dehydrated amorphous SiO2 surface exposing strained silicon atoms and bearing 1.4 free OH groups per square nanometer, Si atom (bonded to 3 C and N) of intact adsorbed SiMe3(NEt2), coverage 0.69 × 10¹⁴ cm⁻²
functional: HSE06 ΔSCF on r²SCAN+rVV10 geometries
remark: not checked against measurements; one small patch, and a learned potential made the glass; the surface is metastable, as it has a lower form
core-level Si 2p3/2 binding-energy shift (relative to Si bonded to N and 3 C in gaseous SiMe3(NEt2)): 1.48 eV

clean Ru(0001), Si atom (in C4H10NSi; bonded to H and N, and to 3 Ru of the surface) of reacted SiH3(NEt2) (split into C4H10NSi (on Ru) and 3 × H (on Ru)), coverage 0.99 × 10¹⁴ cm⁻²
functional: PBEsol ΔSCF on r²SCAN+rVV10 geometries
remark: not checked against measurements; other products may be lower
core-level Si 2p3/2 binding-energy shift (relative to Si bonded to 3 H and N in gaseous SiH3(NEt2), after adding the adsorbate-free surface's work function): -1.92 eV

bare W(110), Si atom (in H7NSi3; bonded to 3 H and N, and to 2 W of the surface) of reacted trisilylamine (split into H8NSi3 (on W) and H (on W)), coverage 0.88 per nm²
functional: r²SCAN ΔSCF on r²SCAN+rVV10 geometries
remark: not checked against measurements; other products may be lower
vacuum-referenced Si 2p3/2 BE shift (adsorbate-free substrate's work function added) from the gas-phase SiH3(NSi2H6) value for Si with bonds to 3 H and N: -1.74 eV
initial-state part of the Si 2p3/2 shift (relative to Si bonded to 3 H and N in gaseous SiH3(NSi2H6), after adding the adsorbate-free surface's work function): 1.28 eV
final-state (screening) part of the Si 2p3/2 shift (relative to Si bonded to 3 H and N in gaseous SiH3(NSi2H6), after adding the adsorbate-free surface's work function): -3.02 eV

hydroxyl-covered monoclinic HfO2(-111) with OH densities of 2.3 nm⁻² (terminal) and 2.3 nm⁻² (bridging), Si atom (bonded to 3 O and C, and to O of the surface) of intact adsorbed (3-aminopropyl)triethoxysilane, coverage 0.76 × 10¹⁴ cm⁻²
functional: r²SCAN ΔSCF on r²SCAN+rVV10 geometries
remark: not checked against measurements; partly dissociated, with a bond stretched by over 18%; a bond of the surface opens
core-level Si 2p3/2 binding-energy shift (relative to Si bonded to 3 O and C in gaseous APTES): -0.14 eV
initial-state part of the Si 2p3/2 shift (relative to Si bonded to 3 O and C in gaseous APTES): 1.11 eV
final-state (screening) part of the Si 2p3/2 shift (relative to Si bonded to 3 O and C in gaseous APTES): -1.25 eV

pristine RuAl (110) facet, Si atom (in ClSi; bonded to Cl, and to 2 Ru of the surface) of reacted SiH2Cl2 (split into ClSi (on Ru), 2 × H (on Ru) and Cl (on Al and Ru)), coverage 1.00 × 10¹⁴ cm⁻²
functional: PBEsol ΔSCF on r²SCAN+rVV10 geometries
remark: not checked against measurements; other products may be lower
vacuum-referenced Si 2p3/2 binding-energy shift (work function of the adsorbate-free surface added) vs. gas-phase SiH2Cl2 (Si bonded to 2 H and 2 Cl): -4.04 eV

amorphous Al2O3 with 7.2 OH per nm², Si atom (in Br3Si; bonded to 3 Br, and to O of the surface) of reacted SiBr4 (split into Br3HOSi (with OH from the slab, with no bond to the surface) and Br (on Al)), coverage 0.90 per nm²
functional: HSE06 ΔSCF on r²SCAN+rVV10 geometries
remark: not checked against measurements; one small patch, and a learned potential made the glass; the surface is metastable, as it has a lower form; other products may be lower
Si 2p3/2 core-level shift with respect to Si bound to 4 Br atoms in gaseous SiBr4: -1.49 eV

bare Al(111), Si atom (in C3H9Si; bonded to 3 C, and to Al of the surface) of the adsorbed product of the step SiMe3(NMe2) → SiMe3* + NMe2*, coverage 0.91 per nm²
functional: r²SCAN ΔSCF on r²SCAN+rVV10 geometries
remark: not checked against measurements; the product may have lower forms
core-level Si 2p3/2 binding-energy shift (relative to Si bonded to N and 3 C in gaseous SiMe3(NMe2), after adding the adsorbate-free surface's work function): -2.50 eV
initial-state part of the Si 2p3/2 shift (relative to Si bonded to N and 3 C in gaseous SiMe3(NMe2), after adding the adsorbate-free surface's work function): 0.27 eV
final-state (screening) part of the Si 2p3/2 shift (relative to Si bonded to N and 3 C in gaseous SiMe3(NMe2), after adding the adsorbate-free surface's work function): -2.77 eV

clean Ir(111), Si atom (bonded to O and 3 C) of intact adsorbed SiMe3(OMe), coverage 0.98 × 10¹⁴ cm⁻²
functional: r²SCAN ΔSCF on r²SCAN+rVV10 geometries
remark: not checked against measurements
core-level Si 2p3/2 binding-energy shift (relative to Si bonded to O and 3 C in gaseous SiMe3(OMe), after adding the adsorbate-free surface's work function): 0.04 eV
initial-state part of the Si 2p3/2 shift (relative to Si bonded to O and 3 C in gaseous SiMe3(OMe), after adding the adsorbate-free surface's work function): 1.74 eV
final-state (screening) part of the Si 2p3/2 shift (relative to Si bonded to O and 3 C in gaseous SiMe3(OMe), after adding the adsorbate-free surface's work function): -1.70 eV

clean (-111) face of ZrO2 in the monoclinic phase, Si atom (in C3H9Si; bonded to 3 C, and to O of the surface) of reacted SiHMe3 (split into C3H9Si (on O) and H (on Zr)), coverage 0.75 × 10¹⁴ cm⁻²
functional: PBEsol ΔSCF on r²SCAN+rVV10 geometries
remark: not checked against measurements; other products may be lower
core-level Si 2p3/2 binding-energy shift (relative to Si bonded to H and 3 C in gaseous SiHMe3): -0.05 eV

clean Mo(110), Si atom (bonded to 3 H, and to 3 Mo of the surface) of intact adsorbed Si2H6, coverage 0.89 × 10¹⁴ cm⁻²
functional: RPBE ΔSCF on r²SCAN+rVV10 geometries
remark: not checked against measurements; partly dissociated, with a bond stretched by over 18%; at best metastable, as a reacted form is lower
Si 2p3/2 binding energy shift with respect to Si bound to 3 H and another Si in gaseous Si2H6 (adsorbate-free surface's work function added): -2.24 eV

Si(100)-2×1 surface saturated with H–Si–Si–NH2 dimers, all oriented the same way within a row, Si atom (bonded to 2 H and 2 Cl, and to N of the surface) of intact adsorbed SiH2Cl2, coverage 0.85 × 10¹⁴ cm⁻²
functional: r²SCAN ΔSCF on r²SCAN+rVV10 geometries
remark: not checked against measurements; at best metastable, as a reacted form is lower
ΔBE(Si 2p3/2) vs. Si bonded to 2 H and 2 Cl in SiH2Cl2(g): -2.84 eV
initial-state contribution to the Si 2p3/2 core-level shift relative to Si bonded to 2 H and 2 Cl in gas-phase SiH2Cl2: -1.00 eV
final-state contribution to the Si 2p3/2 core-level shift relative to Si bonded to 2 H and 2 Cl in gas-phase SiH2Cl2: -1.84 eV

bare CoSi2(111), ending in a Si-Co-Si trilayer, Si atom (bonded to 3 C and N) of intact adsorbed SiMe3(NMe2), coverage 0.91 per nm²
functional: PBEsol ΔSCF on r²SCAN+rVV10 geometries
remark: not checked against measurements; the hole is probably overscreened in this small cell
core-level Si 2p3/2 binding-energy shift (relative to Si bonded to N and 3 C in gaseous SiMe3(NMe2), after adding the adsorbate-free surface's work function): 0.54 eV